First-principles data

We ran r²SCAN with HSE06's opening on SiO$_{2}$(amorphous)/HfO$_{2}$(largely crystalline) with a layer of 75% Ag–25% Mg mixed oxide (remark: a learned potential made the glass) and found that its theoretical slab band gap is 3.374 eV.
When TiN(001) bonded to ZnTiO$_{3}$(0001) is calculated with r²SCAN+rVV10, the interface spacing is 2.08 angstrom.
When InSe(0001) [P$\bar{6}$m2] with a Pa(110) overlayer is calculated with r²SCAN+rVV10 with HSE06 band edges (remark: this method failed a lab check: a barrier's change between two metals on one substrate), the barrier height Φ$_{Bn}$ is 0.97 eV and the barrier height Φ$_{Bp}$ is 0.13 eV.
When the a-B$_{0.9}$Al$_{0.1}$O$_{1.5}$–WS$_{2}$ monolayer interface is calculated with r2SCAN (remark: a learned potential made the glass; this method failed its lab check), the gate dielectric density is 1.621 g cm⁻³ and the insulator's high-frequency relative permittivity ε$_{∞}$ is 1.967.